Calculations on MgCp2 adsorbed on Si(100)-(2×1), with one F on each dimer atom (associative (non-dissociative) adsorption at 0.85 nm⁻²) with r2SCAN+rVV10 yield a shortest nonbonded Mg···F distance between adsorbate Mg and surface F of 3.48 Å.